{"formula": "WAl6", "sg": "Cmcm", "xc": "DFT (r2SCAN)", "net magnetization [μ_B/atom]": 0.00}
{"formula": "Pt3GaGe5", "sg": "P3m1, #156", "xc": "DFT (r2SCAN)", "net magnetization [μ_B/atom]": 0.00}